Calculated properties

HLuO2 (space group Pmn2_1, no. 31)
functional: r2SCAN+D4+SOC
compression modulus: 121 GPa

Ga3As3N8 (space group Pm)
functional: PET-OMat-S (machine-learned potential)
compression modulus: 90 GPa